Simulation summary

Ca1 Mg1 O2 in P4/mmm by GGA-PBE => ΔE$_{mix}$ vs. Fm$\bar{3}$m CaO and Fm$\bar{3}$m MgO 155.0 meV/atom